Simulation summary

Compound & System & Method & Remark & Result \\
\hline
amorphous mixed oxide of indium, gallium and zinc in the atomic proportions 3:1:1 & In atom (bonded to 6 O at 2.10 to 2.28 Å), pristine structure from quench run 1 & LAK on r2SCAN geometries & such values missed their lab check, which had only other elements; a learned potential made the glass & C_Q (e²qQ/h) of ¹¹⁵In -220 MHz \\
gas-phase electron–TaCl3Br collision process yielding the TaCl2Br⁺ fragment ion, a neutral Cl atom and 2 free electrons & - & PBE0-D3(BJ)//ωB97X-D3(BJ) & not checked against measurements & thermochemical threshold Eth(0 K) 11.85 eV \\
the gas-phase protolysis RhCl3 + N2H4 → Rh(NH2NH)Cl2 + HCl & - & transition-state theory with Eckart tunneling on PW6B95-D3(BJ)//ωB97X-D3(BJ) & the same calculation in ωB97M-V missed its lab check on rates; in ωB97M-V at 300 °C it's limited by collisions, so only an upper bound; a ground state's spin is unsure; overstated, as the saddle lies below the reactants & log₁₀ of the rate coefficient in cm³ molecule⁻¹ s⁻¹ at 100 °C in the high-pressure limit -9.4; log₁₀ of the rate coefficient in cm³ molecule⁻¹ s⁻¹ at 200 °C in the high-pressure limit -9.3; log₁₀ of the rate coefficient in cm³ molecule⁻¹ s⁻¹ at 300 °C in the high-pressure limit -9.3; log₁₀ of the rate coefficient in cm³ molecule⁻¹ s⁻¹ at 400 °C in the high-pressure limit -9.2 \\
monoclinic (P21/c) Hf0.5Zr0.5O2 & clamped to the polar phase's (001) plane at -1% biaxial strain, in its own lowest orientation, one quasi-random Hf16Zr16O64 cell & r2SCAN+rVV10 & not checked against measurements & total energy difference with respect to the Pca2_1 ferroelectric film -31.8 meV per formula unit \\